Formula  Symmetry  Method  Volume [Å³ per atom]
In4GaAlN6  Cm  GGA-PBEsol  13.8